Computed values

We ran r2SCAN+rVV10 shifted to the HSE06 gap on Tl3As2Br9 (space group Cm) and found that its static refractive index n(0) is 2.45, its ε∞ is 6.00, its real part of the complex refractive index at 589 nm is 2.71, its Δn (long-wavelength limit) is 0.015, its birefringence at 589 nm is 0.038 and its photon energy hν at the 1 per micron onset of direct absorption is 2.58 eV.

When NiFe2Te2 (space group Ibam) is calculated with r2SCAN+rVV10, the tellurium 5p occupation number per atom is 4.5 and the centre of gravity of the occupied Te 5p states with respect to the Fermi energy is -3.96 eV.

We ran r2SCAN on Ca2La3Ru (space group Immm) and found that its mean Bader atomic volume of calcium is 36.9 Å^3, its mean Bader atomic volume of lanthanum is 40.8 Å^3 and its mean Bader atomic volume of ruthenium is 32.6 Å^3.

When Pb3Si2O7 (space group R-3c) is calculated with HSE06, the theoretical energy band gap is 3.7 eV.

We ran r2SCAN+rVV10 on Ba2GaGeAs (space group Pmmn) and found that its reflectance dip wavelength is 690 nm and its reflectance R(λ_dip) is 34 %.

We ran r2SCAN shifted to the HSE06 gap on Ba2GdNbO6 (space group Fm-3m) and found that its static refractive index n(0) is 2.06, its ε∞ is 4.25, its real part of the complex refractive index at 589 nm is 2.11, its Vd is 31, its photon energy hν at the 1 per micron onset of direct absorption is 4.45 eV and its theoretical onset energy in excess of the band gap Eg is 0.01 eV.

When Cs2Ca3Br8 (space group C2/m) is calculated with r2SCAN+rVV10, the volume is 40 Å³ per atom.

We ran r2SCAN shifted to the HSE06 gap+SOC on LiSrBi (space group Pnma) and found that its refractive index along the a axis at 589 nm is 3.85, its n (E ∥ b, λ = 589 nm) is 3.66 and its n (E ∥ c, λ = 589 nm) is 3.96.